V<sub>C</sub>–As<sub>C</sub> in cubic C (Fd-3m) (charge 0, spin 1/2, about C2h symmetry) was studied in r2SCAN on HSE06 geometries, where its integrated spin density summed over all As sites equals -0.01 electrons and its integrated spin density summed over all C sites equals 1.01 electrons.
Within DD-PBE0 on HSE06 geometries, a vacancy of Ga in zinc-blende GaAs (F-43m) (charge -2, spin 1/2, about C3v symmetry) (remark: sensitive to the k-mesh) is found to have an integrated spin density summed over all As sites of 0.85 electrons and an integrated spin density summed over all Ga sites of 0.15 electrons.
Within DD-PBE0 on HSE06 geometries, N<sub>i</sub>–As<sub>Si</sub> in 4H-SiC (4H polytype, charge +1, spin 1/2, on the quasi-cubic site of Si, about C1 symmetry) is found to have an integrated spin density summed over all As sites of 0.00 electrons, an integrated spin density summed over all C sites of 0.81 electrons, an integrated spin density summed over all N sites of 0.08 electrons and an integrated spin density summed over all Si sites of 0.10 electrons.
As on Ga's site in wurtzite GaN (P63mc) (charge +1, spin 1/2, about C3v symmetry) was studied in r2SCAN on HSE06 geometries (remark: this charge is never the stable one), where its integrated spin density summed over all As sites equals 0.19 electrons, its integrated spin density summed over all Ga sites equals 0.05 electrons and its integrated spin density summed over all N sites equals 0.76 electrons.
As<sub>N</sub> in β-Si<sub>3</sub>N<sub>4</sub> (charge -1, spin 1/2, on the N site with 3 Si at a mean 1.74 Å, about C1 symmetry) was studied in r2SCAN on HSE06 geometries (remark: this charge is never the stable one), where its integrated spin density summed over all As sites equals 0.00 electrons, its integrated spin density summed over all N sites equals 0.36 electrons and its integrated spin density summed over all Si sites equals 0.64 electrons.
Within PBEsol on HSE06 geometries, As<sub>Hf</sub> in monoclinic HfO<sub>2</sub> (P2<sub>1</sub>/c) (charge 0, spin 1/2, about C1 symmetry) (remark: this charge is never the stable one) is found to have an integrated spin density summed over all As sites of 0.30 electrons, an integrated spin density summed over all Hf sites of 0.03 electrons and an integrated spin density summed over all O sites of 0.67 electrons.
As on Si's site next to a vacancy of Si in diamond cubic Si (Fd-3m) (charge 0, spin 1/2, about Cs symmetry) was studied in r2SCAN on HSE06 geometries, where its integrated spin density summed over all As sites equals 0.01 electrons and its integrated spin density summed over all Si sites equals 0.99 electrons.
As<sub>O</sub> in wurtzite ZnO (P6<sub>3</sub>mc) (charge 0, spin 1/2, about Cs symmetry) was studied in PBEsol on HSE06 geometries, where its integrated spin density summed over all As sites equals 0.44 electrons, its integrated spin density summed over all O sites equals 0.33 electrons and its integrated spin density summed over all Zn sites equals 0.23 electrons.